Computed values

When an As-for-O substitution ($\mathrm{As_{O}}$) in rutile SnO$_{2}$ is calculated with HSE06 (remark: an unsure finite-size correction; the host's gap may be too narrow; not checked against measurements), the transition level above valence band (+5/+3) is 1.93 eV.

We ran DD-r²SCAN on the vacancy-Y pair ($\mathrm{Vac_{O}}$–$\mathrm{Y_{Hf}}$) in ordered Hf$_{0.5}$Zr$_{0.5}$O$_{2}$ (Pc, #7) (chemically ordered alloy, most stable configuration at every charge state) (remark: its two charges lie on unlike sites or axes; not checked against measurements) and found that its transition level above valence band (0/-1) is 4.77 eV, its pressure coefficient of the transition level's height above the valence band (0/-1) is 4 meV/GPa and its pressure coefficient of the transition level's depth below the conduction band (0/-1) is 9 meV/GPa.

When the Be-Be pair ($\mathrm{Be_{Ga}}$–$\mathrm{Be_{Ga}}$) in alpha-GaN (lowest formation energy configuration for each q) is calculated with r2SCAN (remark: the pair may not be bound; not checked against measurements), the transition level above valence band (-1/-2) is 0.70 eV, the pressure coefficient of the transition level's height above the valence band (-1/-2) is -16 meV/GPa and the pressure coefficient of the transition level's depth below the conduction band (-1/-2) is 52 meV/GPa.

When interstitially incorporated W in amorphous HfO$_{2}$ (energetically preferred site of each cell, arithmetic mean over cells) is calculated with HSE06 on r²SCAN geometries (remark: not checked against measurements; a learned potential made the glass), the transition level above valence band (+6/+5) is 2.43 eV and the transition level above valence band (+2/0) is 3.91 eV.

We ran rev-vdW-DF2 on Se-site As in free-standing GaSe single layer (remark: such values missed their lab check) and found that its transition level above valence band (+1/0) is -0.10 eV, its transition level below conduction band (+1/0) is 1.96 eV, its transition level relative to the vacuum level (+1/0) is -6.11 eV, its transition level above valence band (0/-1) is 0.78 eV, its transition level below conduction band (0/-1) is 1.09 eV and its transition level relative to the vacuum level (0/-1) is -5.24 eV.

When an Ag-for-Ba substitution ($\mathrm{Ag_{Ba}}$) in rhombohedral BaTiO$_{3}$ (R3m, #160) is calculated with DD-RSH-CAM (remark: less sure for a partly filled d or f shell; this method missed its lab check), the transition level above valence band (+1/-1) is 1.29 eV and the transition level below conduction band (+1/-1) is 3.90 eV.

When Be on Si's site next to P on C's site in 4H-SiC (P63mc) (in its lowest form at each charge) is calculated with r2SCAN (remark: the spin is unsure; not checked against measurements), the transition level above valence band (+1/0) is 0.03 eV, the pressure coefficient of the transition level's height above the valence band (+1/0) is 4 meV/GPa and the pressure coefficient of the transition level's depth below the conduction band (+1/0) is -2 meV/GPa.

When vanadium (V, which isn't a vacancy) on Sc's site in cubic Sc2O3 (Ia-3) (on the 24d site with 6 O neighbours at a mean 2.12 Å) is calculated with G₀W₀@r²SCAN + r²SCAN relaxation energies (remark: less sure for a partly filled d or f shell; the host's gap may be too narrow; not converged with the cell's size; not checked against measurements), the transition level above valence band (+2/+1) is 2.12 eV.

We ran rev-vdW-DF2 on Pt_S defect in a free-standing 1T-SnS$_{2}$ monolayer (remark: such values missed their lab check) and found that its transition level above valence band (+2/0) is 0.23 eV, its transition level below conduction band (+2/0) is 1.26 eV and its transition level relative to the vacuum level (+2/0) is -6.72 eV.

We ran dielectric-dependent range-separated hybrid r²SCAN on Si_S defect in a free-standing 1T-ZrS$_{2}$ monolayer (remark: depends on the cell's size; a charge is only barely stable; such values missed their lab check) and found that its transition level above valence band (+1/0) is 1.98 eV, its transition level below conduction band (+1/0) is 0.88 eV and its transition level relative to the vacuum level (+1/0) is -5.53 eV.

We ran HSE06 on a N-for-O substitution ($\mathrm{N_{O}}$) in m-ZrO$_{2}$ (3-coordinate O site, mean O–Zr bond length 2.09 Å, spin-only moments 1 μB (charge +2) and 0 μB (charge +1), charge +1 in a higher-lying local minimum) (remark: it has rearranged away from the named sites; one charge is never the lowest (negative U)) and found that its transition level above valence band (+2/+1) is 2.19 eV and its transition level below conduction band (+2/+1) is 3.10 eV.

We ran DD-RSH-CAM on Au on Sc's site in ScAl7N8 (Cm) (an ordered alloy) (remark: spin-orbit coupling matters here, and is left out; less sure for a partly filled d or f shell) and found that its transition level above valence band (+1/0) is 2.02 eV, its transition level below conduction band (+1/0) is 3.99 eV, its transition level above valence band (0/-1) is 2.76 eV, its transition level below conduction band (0/-1) is 3.25 eV, its transition level above valence band (-1/-2) is 3.34 eV and its transition level below conduction band (-1/-2) is 2.67 eV.